Computed values

Task: estimate the LDA on r²SCAN geometries result for the I2 stacking fault on (0001) in GaN in P63mc (under 2% compressive biaxial strain in the plane) (remark: not checked against measurements).
Answer: planar fault energy 38.4 mJ/m²

Q: What does r2SCAN meta-GGA give for the Σ85 (920)[001] symmetric tilt grain boundary in fcc Cu?
A: The shortest Cu–Cu interatomic distance is 2.31 Å.

Task: estimate the HSE06 on r²SCAN geometries result for an In atom (with a share of the trapped electrons; neighbours O at 2.09, 2.22, 2.28 and 2.34 Å; nearest metal In at 2.88 Å; 2.95 Å from the defect) at interstitial H (charge -1; as a hydroxyl; nearest metals Zn at 2.3 Å, Zn at 2.3 Å, Zn at 2.4 Å, Zn at 2.5 Å and Zn at 2.7 Å) in amorphous oxide of In and Zn in the atomic ratio 1:3 (remark: such values missed their lab check, which had only other elements; a learned potential made the glass; it may ionize in a larger cell; metals trap two of the electrons, and in HSE06 such forms are almost never as stable as charge +1; includes a lasting rearrangement of the glass).
Answer: ¹¹⁵In NMR quadrupolar coupling parameter C_Q -326 MHz and quadrupolar asymmetry parameter ηQ 0.50

Task: estimate the ωB97M-V//ωB97X-D3(BJ) result for the gas-phase dissociation Br2⁻ → Br⁻ + Br (parent molecule: bromine) (remark: not checked against measurements).
Answer: dissociation energy at 0 K 1.17 eV

Q: What does r²SCAN + spin-orbit coupling + a Boltzmann size-effect model give for CsCl-type TiRe (orientation-averaged, single crystal, diffuse surface scattering (p = 0)) (remark: not checked against measurements; its bulk resistivity comes from a calculation that missed its lab check)?
A: The 295 K resistivity of a square nanowire, 5 nm × 5 nm cross-section is 19.7 uOhm cm, the 295 K resistivity of a square nanowire, 10 nm × 10 nm cross-section is 13.2 uOhm cm, the 295 K resistivity of a square nanowire, 20 nm × 20 nm cross-section is 9.89 uOhm cm and the 295 K resistivity of a square nanowire, 50 nm × 50 nm cross-section is 7.99 uOhm cm.

Task: estimate the r²SCAN-D4/SMD//B3LYP-D4 result for the oxidation of the Ge–Si bond in the SiGe cluster model Ge(GeH3)2(OH)-SiH3 by HO2⁻ in water (3 extra explicit H2O, [etchant] = 1 M, multistep oxidation pathway) (remark: this method missed its lab check; the change with temperature is unreliable; a lower path may exist; ωB97M-V's barriers for Ge and SiGe are far above those from measured etch rates).
Answer: log10 of the pseudo-first-order Eyring rate constant per bond in s⁻¹ at 80 °C and 1 mol/L etchant 7.8

Q: What does RPBE//rev-vdW-DF2 give for an adlayer of CHC on Si-terminated hexagonal MoSi2(10-11) (1.07 nm² cell) (remark: not checked against measurements)?
A: The mean reaction energy per adsorbate for forming the adlayer from CH4(g) and H2(g), at 0.9 nm⁻² is 3.09 eV, the mean reaction energy per adsorbate for forming the adlayer from CH4(g) and H2(g), at 1.9 nm⁻² is 3.21 eV, the mean reaction energy per adsorbate for forming the adlayer from CH4(g) and H2(g), at 2.8 nm⁻² is 3.35 eV, the mean reaction energy per adsorbate for forming the adlayer from CH4(g) and H2(g), at 4.7 nm⁻² is 3.48 eV and the mean reaction energy per adsorbate for forming the adlayer from CH4(g) and H2(g), at 6.6 nm⁻² is 3.66 eV.

Task: estimate the r²SCAN on HSE06 geometries result for Fe on Ga's site in InGaZnO4 in P2/m (Ga and Zn ordered in rows, charge 0, spin 5/2, about Cs symmetry, nucleus: Fe with 5 O at 1.89 to 2.17 Å, part of the defect and with the most spin) (remark: transition-metal guests' couplings missed their lab check; the orbital term is left out, and may be large).
Answer: isotropic ⁵⁷Fe hyperfine coupling constant A_iso -15.4 MHz and ⁵⁷Fe dipolar hyperfine parameter A_dip (A∥ = A_iso + 2A_dip) 0.08 MHz

Task: estimate the r²SCAN+rVV10 result for rutile TiO2 with 1 Ti replaced by In and 1 by P in a supercell of 8 formula units (lowest in energy of the arrangements tried, relaxed to σij = 0, Cm space group) (remark: not checked against measurements).
Answer: mean distance between titanium and its coordinating neighbours 1.939 Å, shortest Ti bond length 1.813 Å, effective coordination number of Ti 5.5, max. Ti displacement from ideal site 0.18 Å, mean distance between phosphorus and its coordinating neighbours 1.659 Å and shortest P bond length 1.575 Å

Task: estimate the PBEsol + Landauer transport result for the θ-CuAl2 (-5 -3 4)/(-3 2 1) asymmetric 31° grain boundary doped with interstitial oxygen (site no. 80 of 88 in order of increasing energy from a machine-learning potential, 0.91 solutes per nm²) (remark: the same calculation in r2SCAN missed its lab check on pure metals' clean boundaries).
Answer: added area-specific resistance vs. the undoped boundary 0.068 fΩ m², specific resistance 1.00 fΩ m², average electron reflection coefficient, incident from the (-5 -3 4) grain 50.3 %, average electron reflection coefficient, incident from the (-3 2 1) grain 48.7 % and Landauer conductance divided by cross-sectional area 0.4948 ×10¹⁵ S/m²

Q: What does r2SCAN meta-GGA give for interstitial H in amorphous In-Ga-Zn oxide (In:Ga:Zn = 5:1:6) (charge -1, as a hydroxyl whose O is bonded to Zn at 2.04 Å, In at 2.14 Å, In at 2.27 Å, with the next O 1.56 Å from H) (remark: a learned potential made the glass; this method's wavenumbers just missed their lab check)?
A: The harmonic ν(O-H) is 2669 cm⁻¹, the length of the O–H bond is 1.019 Å and the QTAIM charge of H is 0.63 e.

Q: What does r²SCAN+rVV10 give for t-phase HfO2 (space group P42/nmc) with 18.8 cation% Sn (cell and ions relaxed to zero stress, single Hf26Sn6O64 SQS cell) (remark: this method missed its lab check; the tetragonal cell is distorted, and is tetragonal only on average)?
A: The total energy difference with respect to the polar Pca2_1 polymorph is 55.7 meV per formula unit.

Task: estimate the ωB97M-V//ωB97X-D3(BJ) result for the gas-phase dissociation CH2(SiMe3)2⁺ → CH2SiMe3 + SiMe3⁺ (parent molecule: bis(trimethylsilyl)methane) (remark: not checked against measurements).
Answer: dissociation energy at 0 K 1.35 eV

Q: What does r2SCAN meta-GGA give for the Σ13 (510)[001] symmetric tilt grain boundary in fluorite CoSi2 (remark: not checked against measurements)?
A: The EGB is 1.25 J/m^2 and the excess volume divided by interface area, δV is 0.19 Å.

Task: estimate the r2SCAN meta-GGA result for Al on Zn's site near the interface of amorphous Al2O3 on amorphous InGaZn4O7 (2.3 Å into the amorphous InGaZn4O7 from interface 1) (remark: one site in one model; shallow levels aren't counted).
Answer: stable defect charge from VBM to CBM of amorphous InGaZn4O7 1 e

Q: What does r²SCAN+rVV10 give for the reaction Si-CH3 + H2 → Si-H + CH4 of one molecule with one Si-CH3 bond in low-k organosilicate glass (SiCOH) with a 1:3 CH3:Si ratio (Si30C10O55H30 supercell) (product of attack on Si (linked to 3 O, 1 C) with C leaving (linked to 3 H, 1 Si, at 110°/111°/112° to the bond), for one representative linkage of 1.83 Å) (remark: the glass is a bond-switching model)?
A: The partial charge of the attacked silicon from Bader analysis is 3.13 e and the Bader charge of the molecule's attacking hydrogen is -0.66 e.

Task: estimate the r²SCAN + Landauer transport result for interstitial N at the (011) twin boundary in C54 TiSi2 (3.53 solute atoms per nm², with a the shortest axis and c the longest) (remark: this method missed its lab check on pure metals' clean boundaries).
Answer: added area-specific resistance vs. the undoped boundary 0.783 fΩ m², specific resistance 1.61 fΩ m², average reflection probability R 49.6 % and Landauer conductance divided by cross-sectional area 0.3086 ×10¹⁵ S/m²

Q: What does r²SCAN+rVV10 give for orthorhombic Pbcn HfO2 (coherent with the (001) plane of the polar phase at -3% biaxial strain, in its own most stable orientation)?
A: The effective coordination number of Hf is 5.8, the average bond length lav of Hf is 2.068 Å, the effective coordination number of O is 2.9 and the average bond length lav of O is 2.068 Å.

Q: What does PBE0-D3(BJ) on r²SCAN+rVV10 geometries give for the reaction Si-N + H2O → Si-OH + H-N of one molecule with one Si-N bond in a-Si4O5N2 (cleavage of one typical 1.76 Å bond between the attacked Si (bonded to 3 O, 1 N) and N (bonded to 3 Si, at 111° and 119° to the cleaved bond)) (remark: a learned potential made the glass; the highest of 2 saddles)?
A: The computed Γ-point band gap of the cell at the transition state is 5.74 eV.

Task: estimate the scalar-relativistic r²SCAN result for an isolated pair of neutral Cl and Cu atoms (lowest electronic state found, the interaction energy over the bare nuclei's repulsion) (remark: not checked against measurements).
Answer: screening function at an interatomic distance of 1.8 Å -0.000839

Task: estimate the rev-vdW-DF2 result for a WAl5(10-10) slab in P6_322, hexagonal (outer planes as cut: Al4/Al3W/Al3W/Al4 at depths of 0.0/1.4/2.8/4.2 Å) (remark: not checked against measurements).
Answer: surface formation energy (at mid-range chemical potentials) 1.50 J/m^2, surface formation energy (Al-poor limit) 1.55 J/m^2 and surface formation energy (Al-rich limit) 1.45 J/m^2

Q: What does HSE06 hybrid DFT give for copper on the silicon site in 4H-silicon carbide (4H polytype, charge -1, spin 1, on the hexagonal site of Si, about C3v symmetry, nucleus: Si with 4 C at 1.82 to 1.90 Å, 3.04 Å from the atom with the most spin, mean of 3 alike) (remark: not fully relaxed; the isotropic part lacks core polarization)?
A: The eigenvalue of A(²⁹Si) closest to zero is -3.48 MHz, the ²⁹Si A-tensor principal component of second-largest magnitude is -3.84 MHz and the silicon-29 hyperfine interaction along the principal axis of strongest coupling is -6.05 MHz.

Q: What does r²SCAN+rVV10 give for the band of the O-H stretch of hydrogen-bonded OH bonded to Ge (one mode per cell) at the reacting site after the step O-H* + Hf(NMe2)4 → O-Hf(NMe2)3* + HNMe2 on Ge(100)-(2×1), with one OH and one H on each dimer, and every OH on the same side of the row (1.3 nm² cell) (remark: the product may have lower forms; rough for a hydrogen-bonded group)?
A: The anharmonic frequency (Morse estimate) is 2819 cm⁻¹.

Task: estimate the r²SCAN+rVV10 result for Te-doped Pbcn HfO2 (6.25 cat.% Te) (cell and ions relaxed to zero stress, single Hf30Te2O64 SQS cell) (remark: not checked against measurements).
Answer: minimum pseudocubic lattice parameter 4.933 Å, length of the middle pseudocubic axis 5.218 Å and longest pseudocubic lattice constant 5.704 Å

Task: estimate the r²SCAN+rVV10 result for a rearranged form of α-cristobalite SiO2(101) with NH2, after replacing 4.9 NH2 per nm² by Cl (1.63 nm² cell) (remark: the surface is metastable, as it has a lower form).
Answer: average Bader charge, before surface modification, on surface Si atoms that receive 1 added Cl 3.33 e, mean atoms-in-molecules (AIM) Bader charge after the modification for surface Si having 1 added Cl in its coordination shell 3.30 e, average initial length of the Si–O back bonds left unbroken by the modification, for surface Si atoms that bond to 1 added Cl 1.622 Å and mean d(Si–O) of intact back bonds, post-modification, surface Si with 1 added Cl 1.613 Å

Task: estimate the r²SCAN+rVV10 result for a substrate-free TiO2 film (tetragonal rutile, P42/mnm) with (001) orientation and 10 layers of cations (2×2 slab, coverage of 4 HCl per 84 Å² on each face) (remark: not checked against measurements).
Answer: percentage change from bulk in the separation of cation layers 1 and 2 (labelled from the surface inwards, mean of upper and lower faces) -18.2 %, percentage change from bulk in the separation of cation layers 2 and 3 (labelled from the surface inwards, mean of upper and lower faces) 16.9 %, percentage change from bulk in the separation of cation layers 3 and 4 (labelled from the surface inwards, mean of upper and lower faces) -14.1 %, percentage change from bulk in the separation of cation layers 4 and 5 (labelled from the surface inwards, mean of upper and lower faces) 13.8 % and percentage change from bulk in the separation of cation layers 5 and 6 (labelled from the surface inwards, mean of upper and lower faces) -12.8 %

Q: What does r²SCAN+rVV10 give for a t-ZrO2 (001) slab in vacuum (P42/nmc, 6 cation layers) (Miller indices refer to a 3.6 × 3.6 × 5.2 Å cell, 1 O per 26 Å² cell on each surface replaced by 2 F each) (remark: not checked against measurements; the film left that phase as it relaxed, and what it became depends on the search)?
A: The average bond distance in metal layer 1 counting inward from the surface (mean of top and bottom) is 2.095 Å, the average bond distance in metal layer 2 counting inward from the surface (mean of top and bottom) is 2.143 Å and the average bond distance in metal layer 3 counting inward from the surface (mean of top and bottom) is 2.147 Å.

Q: What does one-shot HSE06 on r²SCAN+rVV10 orbitals and geometries give for a free-standing (101) film of 12 cation layers cut from polar orthorhombic (Pca21) Hf0.5Zr0.5O2 (polar axis c, Hf and Zr in alternate planes, with 3 H2O taken up on each face and 1 × (H⁺ taken off on the positive face and H⁺ added on the negative face) per 37 Å² cell) (remark: not checked against measurements)?
A: The surface formation energy (mean of both faces, relative to the crystal and free H2O at 0 K) is -0.04 J/m^2, the energy with respect to the bulk monoclinic (P21/c) phase and isolated H2O at 0 K is 59.1 meV per cation, the E(parent bulk) − E(monoclinic P21/c bulk) is 66.1 meV per cation and the change in total energy per cell when the adsorbate-free film takes up H2O (negative if stabilizing) is -8.901 eV.

Q: What does r²SCAN-D4/SMD//B3LYP-D4 give for Si–Ge bond scission in aqueous Si(GeH3)(OH)2-GeH3, a molecular model of SiGe, by H2O with the aid of NH3 (extra explicit waters: 3, etchant: 1 M, mechanism: associative) (remark: this method missed its lab check; ωB97M-V's barriers for Ge and SiGe are far above those from measured etch rates)?
A: The ΔG‡ at 25 °C (maximum rise in G from the reactants or any prior minimum) is 53.1 kJ mol⁻¹ and the log10 of the pseudo-first-order Eyring rate constant per bond in s⁻¹ at 25 °C and 1 mol/L etchant is 3.5.

Q: What does LAK on r²SCAN geometries give for an H atom (neighbours Ga at 1.94 Å (which has 4 O), Ga at 2.15 Å (4 O); nearest O at 2.29 and 2.37 Å; H at 0.910 Å) at an O vacancy holding two H (charge +1; as H2; the missing O was bonded to 4 Ga; nearest metals Ga at 1.9 Å, Ga at 2.2 Å, Ga at 2.3 Å, Ga at 2.3 Å and Ga at 3.3 Å) in amorphous oxide of In and Ga in the atomic ratio 1:2 (remark: a learned potential made the glass; this form is never the stable one in HSE06)?
A: The l = 0 component of the spin population in the atom's PAW augmentation sphere is 0.079 electrons.

Task: estimate the r²SCAN+rVV10//rev-vdW-DF2 result for the reaction Ru(CO)4* → Ru(CO)3* + CO* on Ru(0001) precovered with 7.9 O per nm² (1.02 nm² cell) (remark: the same calculation in rev-vdW-DF2 missed its lab check on clean surfaces' barriers).
Answer: ETS − EIS, with the adsorbed reactant as initial state 0.21 eV, reverse barrier height, Eb,rev, from products at infinite separation on the surface 0.33 eV and energy of the activated complex relative to the reactant in the gas phase -3.00 eV

Task: estimate the PBE0-D3(BJ)//ωB97X-D3(BJ) result for the gas-phase silylation BCl3 + SiHCl3 → BCl2SiCl3 + HCl (remark: not checked against measurements).
Answer: 298 K reaction enthalpy 82.7 kJ mol⁻¹